PtTeO₄ (space group I-4); MACE-MPA-0 (machine-learned potential); atomic volume 16.3 Å³/atom
LaPtInGa₂ (space group F222); hybrid DFT (HSE06); atomic volume 20.9 Å³/atom
Al2PSb (space group P3m1), +2% biaxial strain in the (0001) plane; hybrid DFT (HSE06); atomic volume 25.4 Å³/atom
Cd₂ZnSeS₂ (space group Cmc2₁); PET-MAD-S 1.6 (machine-learned potential); atomic volume 24.3 Å³/atom